First-principles data

Na2FeON (space group I212121) by r2SCAN -> volume 12.6 Å³/atom